Calculated properties

Formula, Symmetry, System, Functional, Remark, Result, experiment
Ti2MoGe2Si4, C222, -, PBEsol, -, electronic DOS in a window of about ±0.2 eV centered on the Fermi energy 0.301 states/eV per atom, -
PdAl2, Fm-3m, -, HSE06, -, electronic DOS in a window of about ±0.2 eV centered on the Fermi energy 0.320 states/eV per atom; mean carrier speed at the Fermi energy 12.88 10⁵ m/s, -
Ti3NbCu2, "P4/mmm, tetragonal", "+2.4% (100) biaxial strain, out-of-plane dimension fixed", vdW-DF-C09, -, electronic DOS in a window of about ±0.2 eV centered on the Fermi energy 1.529 states/eV per atom, -
β-Cr2N, -, uniaxial strain ∥ [1-100]: +1%, LAK, -, electronic DOS in a window of about ±0.2 eV centered on the Fermi energy 0.967 states/eV per atom, -
Ru2NiAl3, "P4/mmm, tetragonal", uniaxial strain ∥ [001]: +0.8%, r²SCAN, -, electronic DOS in a window of about ±0.2 eV centered on the Fermi energy 0.519 states/eV per atom; strain energy 0.526 meV per atom; uniaxial normal stress (compression negative) 2.068 GPa, -
HfZrS3Te, "P3m1, trigonal", -, r²SCAN+SOC, -, electronic DOS in a window of about ±0.2 eV centered on the Fermi energy 0.232 states/eV per atom, -
Nb3In, "Pm-3n, cubic", "(001) biaxial strain, ε = -2%", HSE06, -, electronic DOS in a window of about ±0.2 eV centered on the Fermi energy 0.874 states/eV per atom; strain energy 9.837 meV per atom; mean biaxial stress (tension positive) -3.872 GPa, -
Ru3Ni, "Pmm2, orthorhombic", -, vdW-DF-cx, -, electronic DOS in a window of about ±0.2 eV centered on the Fermi energy 1.022 states/eV per atom; mean carrier speed at the Fermi energy 3.510 10⁵ m/s, -
GeC, "P-4m2, tetragonal", -, HSE06, -, electronic DOS in a window of about ±0.2 eV centered on the Fermi energy 0.067 states/eV per atom, -
La4As2SSe2, C2/m, -2% uniaxial strain along [010], HSE06, -, electronic DOS in a window of about ±0.2 eV centered on the Fermi energy 0.240 states/eV per atom, -
InIrLi2, "I4/mmm, tetragonal", -, LDA, doubtful, electronic DOS in a window of about ±0.2 eV centered on the Fermi energy 0.338 states/eV per atom; mean carrier speed at the Fermi energy 7.720 10⁵ m/s, -
YFe2Ge2, "I4/mmm, tetragonal", in the unit cell of YPt2Ge2, r²SCAN, -, electronic DOS in a window of about ±0.2 eV centered on the Fermi energy 0.754 states/eV per atom; spin polarisation in the vicinity of the Fermi level -56.67 %; largest atomic spin magnetic moment 2.813 Bohr magnetons, -
ScTiNi2, "P4/mmm, tetragonal", -, r²SCAN+SOC, -, electronic DOS in a window of about ±0.2 eV centered on the Fermi energy 0.904 states/eV per atom, -
Y3Pt2Ni3, "P-62m, hexagonal", -, TPSS, -, electronic DOS in a window of about ±0.2 eV centered on the Fermi energy 0.467 states/eV per atom, -
Ba2Au4Zn3Ga, "P-4m2, tetragonal", -, SCAN, -, electronic DOS in a window of about ±0.2 eV centered on the Fermi energy 0.402 states/eV per atom, -
Sc3S, "Cmcm, orthorhombic", uniaxial strain ∥ [010]: +1.5%, PBEsol, -, electronic DOS in a window of about ±0.2 eV centered on the Fermi energy 0.937 states/eV per atom; strain energy 0.931 meV per atom; uniaxial normal stress (compression negative) 1.220 GPa, -
CuIn5, "P4/mmm, tetragonal", "(100) biaxial strain, ε = -3%", r²SCAN+D3(BJ)-ATM, -, electronic DOS in a window of about ±0.2 eV centered on the Fermi energy 0.417 states/eV per atom; strain energy 7.325 meV per atom; mean biaxial stress (tension positive) -2.017 GPa, -
Al4BN4As, "R3m, rhombohedral", at 1 gigapascals, PBEsol, -, electronic DOS in a window of about ±0.2 eV centered on the Fermi energy 0.081 states/eV per atom, -
Cd2SnS2Te, "P-3m1, trigonal", -, TPSS, -, electronic DOS in a window of about ±0.2 eV centered on the Fermi energy 0.130 states/eV per atom, -
Mn2FeNi2CoAl2, "P-4m2, tetragonal", in the unit cell of Mn2FeIr2CoAl2, PBEsol, -, electronic DOS in a window of about ±0.2 eV centered on the Fermi energy 0.510 states/eV per atom; spin polarisation in the vicinity of the Fermi level 77.49 %; isotropic shear modulus μ (Hill approximation) 79.49 GPa; VRH Young's modulus 199.3 GPa; elastic tensor component C11 266.9 GPa; elastic tensor component C12 31.66 GPa, -
Pt4NiHg, "P4/mmm, tetragonal", in the unit cell of Pt4NiZn, HSE06, -, electronic DOS in a window of about ±0.2 eV centered on the Fermi energy 0.351 states/eV per atom; spin polarisation in the vicinity of the Fermi level -18.16 %; largest atomic spin magnetic moment 1.209 Bohr magnetons, -
ZrPtSe3Te, Cm, at 0.5 GPa, MGGAC, -, electronic DOS in a window of about ±0.2 eV centered on the Fermi energy 0.115 states/eV per atom, -
La2Pd6In, "P-3m1, trigonal", -, LDA+U, doubtful, electronic DOS in a window of about ±0.2 eV centered on the Fermi energy 0.328 states/eV per atom, -
LuIn4, "P21/m, monoclinic", -, optB86b-vdW, -, electronic DOS in a window of about ±0.2 eV centered on the Fermi energy 0.483 states/eV per atom, -
HfGe, "P63/mmc, hexagonal", -, WC, -, electronic DOS in a window of about ±0.2 eV centered on the Fermi energy 0.350 states/eV per atom; mean carrier speed at the Fermi energy 5.039 10⁵ m/s, -
HfTaVN3, "P3m1, trigonal", -, r²SCAN, -, electronic DOS in a window of about ±0.2 eV centered on the Fermi energy 0.574 states/eV per atom, -
CoGaAl, "P42/mmc, tetragonal", -, LDA, -, electronic DOS in a window of about ±0.2 eV centered on the Fermi energy 0.506 states/eV per atom, -
Fe3Ni2, "P-3m1, trigonal", -, optB88-vdW+SOC, -, electronic DOS in a window of about ±0.2 eV centered on the Fermi energy 1.042 states/eV per atom; largest atomic spin magnetic moment 2.759 Bohr magnetons; maximum absolute local orbital moment 0.072 Bohr magnetons, "Fe0.6Ni0.4 (alloy, Fm-3m): ordered moment = 2.44 μB (polycrystal, for Fe, 298 K, disordered, neutron scattering)"
Cu2Co3, "Fmmm, orthorhombic", at 5 gigapascals, PBEsol, -, electronic DOS in a window of about ±0.2 eV centered on the Fermi energy 0.971 states/eV per atom; spin polarisation in the vicinity of the Fermi level -67.93 %; largest atomic spin magnetic moment 1.682 Bohr magnetons, -
MgMnPd6, "I4mm, tetragonal", -, r²SCAN+rVV10, -, electronic DOS in a window of about ±0.2 eV centered on the Fermi energy 0.784 states/eV per atom; spin polarisation in the vicinity of the Fermi level -22.16 %; largest atomic spin magnetic moment 4.179 Bohr magnetons, -
Pt3Cu4, R3m, -, PBEsol, -, electronic DOS in a window of about ±0.2 eV centered on the Fermi energy 0.491 states/eV per atom, -
Zr2Au2C, "R-3m, rhombohedral", in the unit cell of Ti2Au2C, vdW-DF3-opt2, -, electronic DOS in a window of about ±0.2 eV centered on the Fermi energy 0.355 states/eV per atom, -